{"compound": "GaAlPAs", "space_group": "R3m, #160", "system": "uniaxially strained by -3% along [0001], zero transverse strain", "method": "PET-MAD-S 1.6+D3(BJ) (machine-learned potential)", "E_strain [meV atom⁻¹]": 9.444, "applied uniaxial stress (σ > 0 for tension) [GPa]": -4.871}
{"compound": "Ti3Pt", "space_group": "Pm-3n", "system": "-1% biaxial strain in the (111) plane", "method": "MS-B86bl", "density of states N(E) averaged over approximately E_F ± 0.2 eV [states/eV per atom]": 1.186, "E_strain [meV atom⁻¹]": 2.799, "mean biaxial stress (tension positive) [GPa]": -2.462}
{"compound": "Sc2InAl3N6", "space_group": "P-3m1, #164", "method": "PET-OMAD-S+D3(BJ) (machine-learned potential)", "elastic modulus C44 [GPa]": 139.0, "Poisson's ratio (Voigt–Reuss–Hill average)": 0.224, "aggregate compressional wave velocity V_P [km s⁻¹]": 9.117, "shear sound speed (polycrystalline) [km s⁻¹]": 5.435, "Debye temperature from elastic wave velocities [K]": 839.4}
{"compound": "Sc2Co", "space_group": "I4/mcm, #140", "method": "r²SCAN", "remark": "without LO-TO splitting", "top zone-centre optical mode [cm⁻¹]": 254}
{"compound": "TaInS2", "space_group": "P-6m2, #187", "method": "PBEsol", "electron mean free path at 300 K [nm]": 7.484}
{"compound": "TlLaSTe", "space_group": "R3m, #160", "method": "PBEsol", "elastic modulus C13 [GPa]": 24.55, "elastic modulus C33 [GPa]": 43.19, "elastic modulus C44 [GPa]": 21.45, "Poisson's ratio (Voigt–Reuss–Hill average)": 0.280, "aggregate compressional wave velocity V_P [km s⁻¹]": 2.982, "shear sound speed (polycrystalline) [km s⁻¹]": 1.647}
{"compound": "YCoAl2", "space_group": "Cmcm, #63", "system": "in the YPdAl2 lattice", "method": "PBEsol", "electrical resistivity at 300 K [micro-ohm cm]": 41.5}
{"compound": "Ti3TaNb2Mn3Ru3", "space_group": "Cmm2, #35", "method": "AM05", "remark": "doubtful: it includes the strain energy of another functional's geometry", "heat of formation [eV per atom]": -0.43}
{"compound": "LiY2AuO2Te2", "space_group": "P-4m2", "system": "+1.6% uniaxial strain along [100]", "method": "HSE06", "cell parameter along the c axis [Å]": 9.655, "mass per unit volume [g/cm³]": 7.001, "nearest-neighbor distance averaged over all atoms [Å]": 2.527, "shortest Li–neighbor distance in the first coordination shell [Å]": 2.800, "longest Li–neighbour distance in the first coordination sphere [Å]": 2.867, "average lateral strain [%]": -0.444}
{"compound": "Si5C3", "space_group": "I-42m, #121", "system": "+3% strain applied along the [001] axis", "method": "r²SCAN", "computed min. direct gap [eV]": 0.539}
{"compound": "magnesium hafnate (MgHfO3)", "space_group": "R3c, #161", "method": "LDA", "computed E_g [eV]": 5.32}
{"compound": "BaRuSb", "space_group": "P4/nmm, #129", "method": "r²SCAN", "heat of formation [eV per atom]": -0.56}